When cubic AuBa2P [No. 225] is calculated with r2SCAN+D3(BJ), the m_e* is 0.17 m0. When BaZrN2O8 [P-3m1] is calculated with GGA-PBEsol, the m_e* is 0.77 m0. We ran GGA-PBEsol on triclinic Hg3CdMgO5 [No. 1] and found that its m_e* is 0.45 m0. We ran GGA-PBEsol on rhombohedral In2MgSiO6 [No. 146] and found that its m_e* is 0.28 m0. We ran r2SCAN+D3(BJ)-ATM on K2PdH6 [Fm-3m] and found that its m_e* is 0.58 m0. We ran r2SCAN+rVV10 on trigonal BiMnLaO6 [No. 149] (remark: not the ground state) and found that its m_e* is 0.65 m0. When tetragonal Al2CuPS2 [No. 119] is calculated with LAK, the m_e* is 0.44 m0. When triclinic BaB2ZrS3O3 [No. 1] is calculated with N12, the m_e* is 2.54 m0. When tetragonal HfPb2Se4 [No. 139] is calculated with HSE06 hybrid DFT (remark: doubtful), the m_e* is 0.24 m0. We ran WC on trigonal MgPb2S3 [No. 164] and found that its m_e* is 0.27 m0. We ran GGA-PBEsol on monoclinic Ca3AlGa2Si2NbO14 [No. 5] and found that its m_e* is 1.44 m0. When InGa2Sb3 [I-4m2] is calculated with HSE06 hybrid DFT, the m_e* is 0.02 m0. When tetragonal Ag2MgSiTe4 [No. 82] is calculated with r2SCAN meta-GGA, the m_e* is 0.15 m0. When tetragonal ordered In0.375Ga0.625Sb [No. 119] is calculated with HSE06 hybrid DFT, the m_e* is 0.03 m0. We ran r2SCAN meta-GGA on monoclinic PdNaCsO2 [No. 12] and found that its m_e* is 0.68 m0. We ran MS-B86bl on cubic AlIrBe4 [No. 216] and found that its m_e* is 0.22 m0. We ran MVS on monoclinic ordered Mo0.25W0.75O3 [No. 6] and found that its m_e* is 0.44 m0. When K2AlGaSe4 [I-4] is calculated with LAK, the m_e* is 0.32 m0. We ran r2SCAN meta-GGA on orthorhombic TlCs2Cl3 [No. 71] and found that its m_e* is 0.72 m0. When orthorhombic Mg2RaSeS2 [No. 71] is calculated with GGA-PBEsol, the m_e* is 0.40 m0. We ran r2SCAN+D3(BJ) on rhombohedral ZrTeHCl [No. 160] and found that its m_e* is 0.91 m0. When BiNbO4 [I41/a] is calculated with r2SCAN meta-GGA, the m_e* is 1.01 m0. We ran HSE06 hybrid DFT on Sr5Ca3Ru2N8 [P1] (remark: doubtful) and found that its m_e* is 1.08 m0. We ran DFT-LDA on trigonal PtHf3S3Se5 [No. 156] (remark: doubtful: the gap is so narrow that the bands may be inverted) and found that its m_e* is 0.49 m0. When BeZnS2 [P3m1] is calculated with DFT-LDA, the m_e* is 0.23 m0. When monoclinic PbSnLi2Se3 [No. 8] is calculated with TPSS, the m_e* is 0.22 m0. We ran HISS+SOC on monoclinic SnThRb2S4 [No. 10] and found that its m_e* is 0.70 m0. When triclinic NbZnLaBaO6 [No. 1] is calculated with DFT-LDA (remark: doubtful), the m_e* is 1.94 m0. We ran HSE06 hybrid DFT on monoclinic ordered Sn0.4Si0.4Ge0.2 [No. 8] and found that its m_e* is 0.14 m0. When CdHg2Zn2Te5 [R3m] is calculated with r2SCAN meta-GGA, the m_e* is 0.04 m0. We ran r2SCAN meta-GGA on monoclinic Y2ZnCu2Se5 [No. 8] and found that its m_e* is 0.27 m0. We ran GGA-PBEsol on monoclinic NaSbSe3 [No. 12] and found that its m_e* is 0.10 m0.